Calculated properties

two-atom system of uncharged I and Pt in free space, lowest state found, head-on (180° c.m. scattering), c.m. energies by scalar-relativistic Hartree-Fock (remark: not checked against measurements) → r_min(E = 300 eV) 1.030 Å, r_min(E = 1000 eV) 0.771 Å, r_min(E = 3000 eV) 0.567 Å
two-atom system of uncharged Ta and Ir in free space, lowest state found, head-on (180° c.m. scattering), c.m. energies by scalar-relativistic LDA (remark: not checked against measurements; lacks spin-orbit coupling, which matters here) → r_min(E = 1 eV) 1.639 Å, r_min(E = 3 eV) 1.608 Å, r_min(E = 10 eV) 1.528 Å, r_min(E = 30 eV) 1.394 Å, r_min(E = 100 eV) 1.191 Å
two-atom system of uncharged Si and Tc in free space, lowest state found, head-on (180° c.m. scattering), c.m. energies by scalar-relativistic PBE0 (remark: not checked against measurements) → r_min(E = 1000 eV) 0.522 Å, r_min(E = 3000 eV) 0.3517 Å
two-atom system of uncharged C and Hf in free space, lowest state found, head-on (180° c.m. scattering), c.m. energies by scalar-relativistic ωB97M-V (remark: not checked against measurements; lacks spin-orbit coupling, which matters here) → r_min(E = 1 eV) 1.393 Å, r_min(E = 3 eV) 1.334 Å, r_min(E = 10 eV) 1.212 Å, r_min(E = 30 eV) 1.047 Å, r_min(E = 100 eV) 0.834 Å
an isolated pair of neutral Rb and La atoms, lowest electronic state found, head-on collision, by centre-of-mass energy by scalar-relativistic CCSD(T) (remark: not checked against measurements) → r_min(E = 1000 eV) 0.701 Å, r_min(E = 3000 eV) 0.4961 Å
two-atom system of uncharged He and I in free space, lowest state found, head-on (180° c.m. scattering), c.m. energies by scalar-relativistic MP2 (remark: not checked against measurements) → r_min(E = 1 eV) 1.983 Å, r_min(E = 3 eV) 1.640 Å, r_min(E = 10 eV) 1.267 Å, r_min(E = 30 eV) 0.969 Å, r_min(E = 100 eV) 0.699 Å, r_min(E = 300 eV) 0.4745 Å
two-atom system of uncharged Na and Y in free space, lowest state found, head-on (180° c.m. scattering), c.m. energies by scalar-relativistic MP2 (remark: not checked against measurements) → r_min(E = 1000 eV) 0.4808 Å, r_min(E = 3000 eV) 0.3134 Å
two-atom system of uncharged Ag and Lu in free space, lowest state found, head-on (180° c.m. scattering), c.m. energies by scalar-relativistic ωB97M-V (remark: not checked against measurements) → r_min(E = 1000 eV) 0.719 Å, r_min(E = 3000 eV) 0.530 Å
two-atom system of uncharged He and Ne in free space, lowest state found, head-on (180° c.m. scattering), c.m. energies by scalar-relativistic MP2 (remark: the same calculation in r2SCAN missed its lab check on noble gases' repulsion below 80 eV) → r_min(E = 1 eV) 1.546 Å, r_min(E = 3 eV) 1.295 Å, r_min(E = 10 eV) 1.010 Å, r_min(E = 30 eV) 0.720 Å, r_min(E = 100 eV) 0.4143 Å, r_min(E = 300 eV) 0.2607 Å
two-atom system of uncharged V and Au in free space, lowest state found, head-on (180° c.m. scattering), c.m. energies by scalar-relativistic CCSD(T) (remark: not checked against measurements) → r_min(E = 3000 eV) 0.4613 Å
two-atom system of uncharged Be and Na in free space, lowest state found, head-on (180° c.m. scattering), c.m. energies by scalar-relativistic PBE0 (remark: not checked against measurements) → r_min(E = 1000 eV) 0.2092 Å, r_min(E = 3000 eV) 0.1113 Å
two-atom system of uncharged Co and Os in free space, lowest state found, head-on (180° c.m. scattering), c.m. energies by scalar-relativistic MP2 (remark: not checked against measurements; lacks spin-orbit coupling, which matters here; less sure, as one determinant describes the pair poorly; far from CCSD(T), as second order isn't enough) → r_min(E = 1 eV) 1.586 Å, r_min(E = 3 eV) 1.526 Å
two-atom system of uncharged Si and Zn in free space, lowest state found, head-on (180° c.m. scattering), c.m. energies by scalar-relativistic MP2 (remark: not checked against measurements) → r_min(E = 1 eV) 1.814 Å, r_min(E = 3 eV) 1.667 Å, r_min(E = 10 eV) 1.431 Å, r_min(E = 30 eV) 1.169 Å, r_min(E = 100 eV) 0.895 Å, r_min(E = 300 eV) 0.687 Å
two-atom system of uncharged B and Te in free space, lowest state found, head-on (180° c.m. scattering), c.m. energies by scalar-relativistic ωB97M-V (remark: not checked against measurements) → r_min(E = 1000 eV) 0.4067 Å, r_min(E = 3000 eV) 0.2561 Å
two-atom system of uncharged F and Fe in free space, lowest state found, head-on (180° c.m. scattering), c.m. energies by scalar-relativistic CCSD(T) (remark: not checked against measurements) → r_min(E = 1 eV) 1.319 Å, r_min(E = 3 eV) 1.270 Å, r_min(E = 10 eV) 1.158 Å, r_min(E = 30 eV) 0.995 Å, r_min(E = 100 eV) 0.758 Å, r_min(E = 300 eV) 0.564 Å
two-atom system of uncharged Tc and I in free space, lowest state found, head-on (180° c.m. scattering), c.m. energies by scalar-relativistic ωB97M-V (remark: not checked against measurements) → r_min(E = 1000 eV) 0.712 Å, r_min(E = 3000 eV) 0.512 Å
two-atom system of uncharged N and S in free space, lowest state found, head-on (180° c.m. scattering), c.m. energies by scalar-relativistic LDA (remark: not checked against measurements) → r_min(E = 1 eV) 1.137 Å, r_min(E = 3 eV) 1.108 Å, r_min(E = 10 eV) 1.033 Å, r_min(E = 30 eV) 0.912 Å, r_min(E = 100 eV) 0.726 Å, r_min(E = 300 eV) 0.502 Å
two-atom system of uncharged O and Sr in free space, lowest state found, head-on (180° c.m. scattering), c.m. energies by scalar-relativistic CCSD(T) (remark: not checked against measurements) → r_min(E = 1000 eV) 0.4275 Å, r_min(E = 3000 eV) 0.2774 Å
two-atom system of uncharged Na and S in free space, lowest state found, head-on (180° c.m. scattering), c.m. energies by scalar-relativistic CCSD(T) (remark: not checked against measurements) → r_min(E = 1 eV) 1.750 Å, r_min(E = 3 eV) 1.629 Å, r_min(E = 10 eV) 1.389 Å, r_min(E = 30 eV) 1.086 Å, r_min(E = 100 eV) 0.798 Å, r_min(E = 300 eV) 0.590 Å
an isolated pair of neutral Mg and Hf atoms, lowest electronic state found, head-on collision, by centre-of-mass energy by scalar-relativistic r2SCAN (remark: not checked against measurements) → r_min(E = 300 eV) 0.755 Å, r_min(E = 1000 eV) 0.536 Å, r_min(E = 3000 eV) 0.3693 Å
two-atom system of uncharged V and Te in free space, lowest state found, head-on (180° c.m. scattering), c.m. energies by scalar-relativistic LDA (remark: not checked against measurements) → r_min(E = 1 eV) 1.810 Å, r_min(E = 3 eV) 1.747 Å, r_min(E = 10 eV) 1.605 Å, r_min(E = 30 eV) 1.395 Å, r_min(E = 100 eV) 1.122 Å, r_min(E = 300 eV) 0.859 Å
two-atom system of uncharged S and Ca in free space, lowest state found, head-on (180° c.m. scattering), c.m. energies by scalar-relativistic MP2 (remark: not checked against measurements) → r_min(E = 3000 eV) 0.2909 Å
two-atom system of uncharged V and Co in free space, lowest state found, head-on (180° c.m. scattering), c.m. energies by scalar-relativistic ωB97M-V (remark: not checked against measurements) → r_min(E = 1000 eV) 0.511 Å, r_min(E = 3000 eV) 0.3496 Å
two-atom system of uncharged Ca and Xe in free space, lowest state found, head-on (180° c.m. scattering), c.m. energies by scalar-relativistic r2SCAN (remark: not checked against measurements) → r_min(E = 1000 eV) 0.610 Å, r_min(E = 3000 eV) 0.4189 Å
an isolated pair of neutral Li and Cl atoms, lowest electronic state found, head-on collision, by centre-of-mass energy by scalar-relativistic Hartree-Fock (remark: not checked against measurements) → r_min(E = 1000 eV) 0.2304 Å, r_min(E = 3000 eV) 0.1201 Å
two-atom system of uncharged Rh and Ir in free space, lowest state found, head-on (180° c.m. scattering), c.m. energies by scalar-relativistic ωB97M-V (remark: not checked against measurements; lacks spin-orbit coupling, which matters here) → r_min(E = 1 eV) 1.805 Å, r_min(E = 3 eV) 1.732 Å, r_min(E = 10 eV) 1.595 Å, r_min(E = 30 eV) 1.409 Å, r_min(E = 100 eV) 1.177 Å
two-atom system of uncharged Be and Mg in free space, lowest state found, head-on (180° c.m. scattering), c.m. energies by scalar-relativistic LDA (remark: not checked against measurements) → r_min(E = 1 eV) 2.017 Å, r_min(E = 3 eV) 1.705 Å, r_min(E = 10 eV) 1.257 Å, r_min(E = 30 eV) 0.874 Å, r_min(E = 100 eV) 0.601 Å, r_min(E = 300 eV) 0.403 Å
two-atom system of uncharged P and Cd in free space, lowest state found, head-on (180° c.m. scattering), c.m. energies by scalar-relativistic PBE0 (remark: not checked against measurements) → r_min(E = 1 eV) 2.023 Å, r_min(E = 3 eV) 1.829 Å, r_min(E = 10 eV) 1.571 Å, r_min(E = 30 eV) 1.304 Å, r_min(E = 100 eV) 1.021 Å, r_min(E = 300 eV) 0.793 Å
two-atom system of uncharged Ge and Sr in free space, lowest state found, head-on (180° c.m. scattering), c.m. energies by scalar-relativistic PBE0 (remark: not checked against measurements) → r_min(E = 1 eV) 2.191 Å, r_min(E = 3 eV) 1.989 Å, r_min(E = 10 eV) 1.684 Å, r_min(E = 30 eV) 1.402 Å, r_min(E = 100 eV) 1.098 Å, r_min(E = 300 eV) 0.838 Å
two-atom system of uncharged I and Hf in free space, lowest state found, head-on (180° c.m. scattering), c.m. energies by scalar-relativistic LDA (remark: not checked against measurements) → r_min(E = 300 eV) 0.994 Å, r_min(E = 1000 eV) 0.742 Å, r_min(E = 3000 eV) 0.548 Å
two-atom system of uncharged Ge and Os in free space, lowest state found, head-on (180° c.m. scattering), c.m. energies by scalar-relativistic ωB97M-V (remark: not checked against measurements; lacks spin-orbit coupling, which matters here) → r_min(E = 1 eV) 1.772 Å, r_min(E = 3 eV) 1.710 Å, r_min(E = 10 eV) 1.575 Å, r_min(E = 30 eV) 1.384 Å, r_min(E = 100 eV) 1.128 Å
two-atom system of uncharged Y and Ir in free space, lowest state found, head-on (180° c.m. scattering), c.m. energies by scalar-relativistic CCSD(T) (remark: not checked against measurements) → r_min(E = 300 eV) 0.947 Å